First-principles data

When the gas-phase reaction MoCl5 + Si(OCH3)(OSiH3)3 → Mo(CH3O)Cl4 + SiCl(OSiH3)3 (second reactant: a molecular model of a methoxy group; surface modeled: silica) is calculated with PBE0-D3(BJ)//ωB97X-D3(BJ) (remark: not checked against measurements), the molar reaction enthalpy ΔrH at T = 298 K is -24.1 kJ/mol.
When an O vacancy near the interface of amorphous Al2O3 on bixbyite In2O3(001) (0.0 Å into the bixbyite In2O3 from interface 1) is calculated with HISS (remark: one site in one model; the same calculation in HSE06 missed its lab check), the +2/0 ionization level above the VBM of bixbyite In2O3 is 2.91 eV.
When an O atom (bonded to 1 In and 3 Zn; 3.36 Å from the defect) at an O vacancy (charge 0; the missing O was bonded to 1 In and 3 Zn; nearest metals Zn at 1.8 Å, Zn at 1.8 Å, Zn at 1.8 Å, In at 2.2 Å and Zn at 3.1 Å) in a-InZnO (In:Zn = 1:3) is calculated with LAK on r2SCAN geometries (remark: such values missed their lab check; a learned potential made the glass; includes a lasting rearrangement of the glass; the sign means little, as η is near 1), the ¹⁷O QCC (C_Q) is 1.53 MHz.
When the etch step *RuO + *Cl → RuOCl(g) (the Ru is an adatom, and takes Cl from the terrace) on Ru(0001) + 4.0 Cl nm⁻² (terrace) (1.01 nm² cell) is calculated with RPBE//r2SCAN+rVV10 (remark: not checked against measurements; a structure isn't fully relaxed), the energy of reaction forming the adsorbed product, lowest-energy structure found is -0.27 eV.
When an As–C defect pair (As_{Si}–C_{i}) in c-Si (charge +1) is calculated with r²SCAN (remark: such values missed their lab check; one k-point can split like atoms by about 0.3 eV; the frozen core may make Si's shifts 10 to 20% too large), the initial-state Si 2p BE shift vs. pristine bulk (one atom, 1.3 Å from defect center) is 0.83 eV, the initial-state Si 2p BE shift vs. pristine bulk (one atom, 2.6 Å from defect center) is 0.71 eV, the initial-state Si 2p BE shift vs. pristine bulk (one atom, 2.9 Å from defect center) is 0.45 eV, the initial-state Si 2p BE shift vs. pristine bulk (one atom, 3.0 Å from defect center) is 0.77 eV, the initial-state Si 2p BE shift vs. pristine bulk (one atom, 3.1 Å from defect center) is 0.81 eV and the initial-state Si 2p BE shift vs. pristine bulk (one atom, 3.2 Å from defect center) is 0.15 eV.
We ran ωB97X-D3(BJ) on the gas-phase reaction Mo(MeCp)(CO)2(NO) + SiH(NH2)3 → MoH(CO)2(NO) + Si(NH2)3(cyclo[C(CH3)CHCHCHCH]) (second reactant: a molecular model of a hydride on nitride; surface modeled: silicon nitride) (remark: another of the model's groups binds in the highest saddle, which may lie too low) and found that its entropy of activation at 298 K with respect to the free reactants (singlet channel, 1 bar standard state) is -217.8 J/(mol K) and its zero-point energy correction to the activation enthalpy from separated reactants (singlet pathway) is 8.2 kJ/mol.
When Zr-site B (B_{Zr}) in polar orthorhombic ZrO2 is calculated with HSE06 (remark: the carriers may be the host's own; a charge may not be stable; not checked against measurements), the maximum stable charge state is 3 e.
We ran r²SCAN on rock salt AlN with Ca on 25% of the cation sites and V on 12.5% of the cation sites (stress-free, one quasi-random Al30Ca12V6N48 cell) (remark: not checked against measurements) and found that its lattice parameter a is 4.371 angstrom.
When the reaction Hf(NO3)4 → HfN4O12* (with its ring open) at a full inhibitor layer of acetic acid (bound by AcOH → C2H3O2* + ½ H2; 7.4 per nm²), less one molecule per cell, on bare W(110) (1.48 nm² cell) is calculated with optB88-vdW//r2SCAN+rVV10 (remark: not checked against measurements; a higher saddle may lie on the way; an unconfirmed saddle; the inhibitors move aside, over an unknown barrier), the ETS relative to the separated reactants is -1.42 eV.
When an O atom (in C5H8O2; bonded to H and C; donating an H bond to O) of reacted acetylacetone (enol) (turned into C6H11O2 (with CH3 from the slab, on Si)) on α-cristobalite SiO2(101) with a surface Si–CH3 density of 4.9 nm⁻² (coverage 0.61 per nm²) is calculated with PBEsol ΔSCF on r2SCAN+rVV10 geometries (remark: its lab check passed, but had no case like this; other products may be lower), the O 1s core ionization energy (relative to the vacuum level of the surface with no adsorbate, calibrated using one experimental peak) is 537.73 eV and the O 1s chemical shift referenced to the substrate's own O 1s line is 0.93 eV.
When N in place of one Si atom in the top plane of the Co/Si-terminated CoSi(100) surface (N relaxes off the site) is calculated with RPBE on rescaled rev-vdW-DF2 geometries (remark: the same calculation in rev-vdW-DF2 missed its lab check on pure metals; the clean slab may be magnetic), the substitution energy of N for Si (N referenced to gas-phase NH3 minus 3/2 H2, Si to solid Si) is 3.00 eV.
When lithium- and aluminum-codoped wurtzite ZnO, with 25% and 25% of cation sites occupied, respectively (stress-free, one quasi-random Zn24Li12Al12O48 cell) is calculated with r2SCAN+rVV10, the effective CN of Zn is 3.8, the average bond length of Zn is 1.953 angstrom, the effective CN of Li is 3.8, the average bond length of Li is 1.940 angstrom, the effective CN of Al is 3.8 and the average bond length of Al is 1.774 angstrom.